| Formula | Space group | Method | Remark | Result |
|---|---|---|---|---|
| Y4AgSe3 | Cmmm | r2SCAN+rVV10 | - | net magnetization 0.00 μB/atom |
| LaAl5 | P6/mmm, #191 | r2SCAN+rVV10 | - | bulk modulus B0 78 GPa |
| HfNb3Ga2C2(0001) slab | P3m1, #156 | RPA, on RPBE's structures | - | RPA adsorption energy of CO -2.10 eV |
| bismuth disulfide (BiS2) | C2/m, #12 | vdW-DF3-opt2 | - | D_calc 6.36 g/cc; decomposition energy (negative if stable) 3 meV/atom |
| ordered In1.75Ga0.25O3 | C2/c, #15 | HSE06 with spin-orbit coupling where it matters, over all directions | - | electron effective mass 0.23 m_0 |
| GdAsTe | Pnma | r²SCAN | - | D_calc 7.67 g/cc; decomposition energy (negative if stable) -41 meV/atom; cohesive energy Ec 4.40 eV/atom |
| Ca2NiIn8(001) slab | P4/mmm, #123 | RPBE | relaxed again to a volume 9% larger than its try's | ΔE_H (RPBE) 0.24 eV |
| Er2Ni3In5 | Cmc21 | r²SCAN | - | E_form -0.43 eV/atom |